Computed values

| Compound | Space group | Case | Method | Remark | Result |
|---|---|---|---|---|---|
| MnRh3Ga2 | P-3m1 | (11-20) surface, 6.3 Å film | GGA-PBEsol | - | theoretical electronic band gap 0.0 eV |
| Sc<sub>10</sub>Ga<sub>3</sub>Sb<sub>3</sub> | P-62m | neutral Sc vacancy defect (next to 3 Ga, 3 Sb and 8 Sc), 32-atom cell, chemical potentials of the pure elements | r²SCAN | - | formation energy 2.0 eV |
| Ti<sub>2</sub>Cr | I4/mmm | - | GGA-PBEsol | - | lowest zone-centre optic mode frequency (negative when imaginary) 153.7 cm-1 |
| Mn<sub>2</sub>Ir | - | (010) film, thickness of about 7 Å, with substitution of the outermost Ir by Ru | GGA-PBEsol | doubtful | DOS within ~0.2 eV of E<sub>F</sub> 1.145 states/eV per atom; near-E<sub>F</sub> spin polarization 2.21 %; highest spin magnetic moment among all atomic sites 3.316 μ_B |
| Ga<sub>8</sub>NAs<sub>7</sub> | R3 | neutral N antisite on the As site (site 2 of 3), 32-atom cell, chemical potentials of the pure elements | PET-OMAD-S (machine-learned potential) | - | formation energy 0.0 eV |
| CoRh<sub>3</sub>Pt<sub>2</sub>Al<sub>8</sub> | Cm | - | GGA-PBEsol | - | theoretical electronic band gap 0.0 eV |
| W<sub>2</sub>MoCo<sub>3</sub> | Pmm2 | (110) face, 6.4 Å thick film | PET-OMat-S (machine-learned potential) | - | γ<sub>surf</sub> 2.5 J m-2 |
| Lu3Pd4 | R-3 | Cu substituting for Pd (site 2 of 3), 1 in 16 | r²SCAN | - | DOS within ~0.4 eV of E<sub>F</sub> 0.463 states/eV per atom |
| MnNi5 | Cmmm | (100) surface, 7.0 Å film | vdW-DF2 | - | work function Φ 5.1 eV |
| NbMo3 | Immm | - | PET-OMAD-S (machine-learned potential) | - | volume per atom 16 Å^3/atom |
| CdZn<sub>2</sub>Se<sub>2</sub>Te | P3m1 | (11-20) face, 8.4 Å thick film | r2SCAN+rVV10 | - | E<sub>vac</sub> − E<sub>VBM</sub> 5.8 eV |
| ordered Zr<sub>0.6</sub>Ti<sub>0.4</sub>N | I4/mmm | neutral Zr antisite on the Ti site, 50-atom host supercell | HSE | - | DOS within ~0.4 eV of E<sub>F</sub> 0.331 states/eV per atom |